Computed values

Q: What does r²SCAN give for Sc2RuPdGa4 [Amm2, orthorhombic] (remark: elastically unstable)?
A: The C44 is -1.1 GPa, the C55 is 55.4 GPa and the C66 is 73.8 GPa.

Task: estimate the r2SCAN+rVV10 result for Ba6Sb3O [Cmc21].
Answer: C11 37.1 GPa, C12 16.6 GPa, C13 17.4 GPa, C22 38.8 GPa, C23 17.8 GPa and C33 44.3 GPa